orthorhombic La2ThS5 [Pnma] was studied in r2SCAN meta-GGA, where its electron effective mass along [010] equals 0.70 m_0, its electron effective mass along [100] equals 0.77 m_0 and its me*[001] equals 1.1 m_0.
K2B2S5 [Pnma] was studied in r2SCAN+rVV10, where its me*[001] equals 0.82 m_0, its electron effective mass along [100] equals 2.4 m_0 and its electron effective mass along [010] equals 37 m_0.
Within r2SCAN+rVV10, Sr6Bi3As [P21/c] is found to have an electron effective mass in a direction tilted 9 degrees from the c axis of 0.13 m_0, an electron effective mass along [010] of 0.14 m_0 and a me* at 9° from the (100) plane normal of 0.15 m_0.
trigonal Na2RhCuH6 [P-3m1] was studied in r2SCAN meta-GGA, where its me* (∥ ab) equals 0.65 m_0 and its me*[001] equals 0.35 m_0.
Within r2SCAN+rVV10, In2SeS [R3m] is found to have a me* (∥ ab) of 0.28 m_0 and a me*[001] of 0.30 m_0.
Within r2SCAN+rVV10, monoclinic CsCuCl3 [C2/m] is found to have a me* (⊥ bc) of 2.1 m_0, an electron effective mass along [010] of 4.9 m_0 and a me*[001] of 31 m_0.
α-NiMoO4 was studied in r2SCAN+U, where its electron effective mass in a direction tilted 5 degrees from the c axis equals 3.2 m_0, its electron effective mass along [010] equals 11 m_0 and its me* at 5° from the (100) plane normal equals 11 m_0.
tetragonal Tl2GeI2Cl2 [I4/mmm] was studied in r2SCAN+rVV10, where its me* (∥ ab) equals 0.21 m_0 and its me*[001] equals 4.8 m_0.
orthorhombic Na2IrH5 [Pnma] was studied in r2SCAN meta-GGA, where its electron effective mass along [010] equals 0.38 m_0, its electron effective mass along [100] equals 1.2 m_0 and its me*[001] equals 4.0 m_0.
Within r2SCAN+rVV10, triclinic ScPSe2S2 [P-1] is found to have an electron effective mass at 11° from [110] of 0.64 m_0, an electron effective mass at 18° from [1−10] of 0.80 m_0 and an effective electron mass at 21° to the ab-plane normal of 4.0 m_0.
orthorhombic Y2ZrSe5 [Cmcm] was studied in r2SCAN+rVV10, where its electron effective mass along [100] equals 0.62 m_0, its electron effective mass along [010] equals 1.6 m_0 and its me*[001] equals 2.1 m_0.
monoclinic SrGe2F6 [C2/m] was studied in r2SCAN+rVV10, where its electron effective mass along [100] equals 0.52 m_0, its electron effective mass along [010] equals 1.1 m_0 and its effective mass of electrons along the ab-plane normal equals 1.5 m_0.
Within r2SCAN meta-GGA, NaClO4·H2O [C2/c] is found to have an electron effective mass along [010] of 0.56 m_0, an electron effective mass in a direction tilted 4 degrees from the c axis of 0.59 m_0 and a me* at 4° from the (100) plane normal of 0.63 m_0.
rhombohedral ordered Cs0.5K0.5Cl [R-3m] was studied in r2SCAN+rVV10, where its me* (∥ ab) equals 0.43 m_0 and its me*[001] equals 0.47 m_0.
Within r2SCAN+U, rhombohedral Zn5Co19O32 [R3m] is found to have a me* (∥ ab) of 1.1 m_0 and a me*[001] of 2.0 m_0.
triclinic EuSi2O2N2 [P1] was studied in r2SCAN meta-GGA, where its electron effective mass in a direction tilted 3 degrees from the c axis equals 0.49 m_0, its electron effective mass me* (17° off the b-axis) equals 0.64 m_0 and its me* at 17° from the (100) plane normal equals 0.67 m_0.
triclinic Ba3(BO3)Br3 [P-1] was studied in r2SCAN+rVV10, where its conduction-band effective mass 9° off the ac-plane normal equals 0.44 m_0, its electron effective mass at 3° from [10−1] equals 0.47 m_0 and its electron effective mass at 20° from [1−11] equals 0.51 m_0.
Within r2SCAN+rVV10, monoclinic C16H20BrN [P2_1] is found to have a me* at 9° from a of 3.0 m_0, an effective electron mass at 9° to the ab-plane normal of 22 m_0 and an electron effective mass along [010] of 26 m_0.
triclinic CuC5NH5Cl3 [P-1] was studied in r2SCAN+rVV10, where its electron effective mass in a direction tilted 2 degrees from the c axis equals 14 m_0.
BaMnSn2Br8 [P-1] was studied in r2SCAN+U+rVV10, where its electron effective mass at 10° from [1−1−1] equals 0.66 m_0, its electron effective mass at 22° from [111] equals 1.4 m_0 and its electron effective mass at 12° from [01−1] equals 6.3 m_0.
Li7Ba2CuN4 [Imm2] was studied in r2SCAN meta-GGA, where its electron effective mass along [100] equals 0.30 m_0, its electron effective mass along [010] equals 0.67 m_0 and its me*[001] equals 2.9 m_0.
triclinic C16H14MnN3O4 [P-1] was studied in r2SCAN+rVV10, where its me* at 2° from a equals 5.8 m_0 and its electron effective mass me* (6° off the b-axis) equals 16 m_0.
Within r2SCAN+U+rVV10, HfTiCl6 [P-31c] is found to have a me* (∥ ab) of 3.9 m_0.
monoclinic Zn2NiF6 [C2/m] was studied in r2SCAN+U, where its electron effective mass along [010] equals 8.0 m_0.